Q: What does optB88-vdW give for V2Ru4GaSi in P42/mmc (remark: doubtful: it includes the strain energy of another functional's geometry)?
A: The excess enthalpy over a mechanical mixture of P42/mmc VRu2Ga and P42/mmc VRu2Si is -14.41 meV atom⁻¹.